DFT results

formula	symmetry	functional	energy of the lowest plasmon for the best-conducting or the mean polarisation [eV]
AgZnAl4	P63/mmc	r²SCAN, for the best-conducting or the mean polarisation	15.17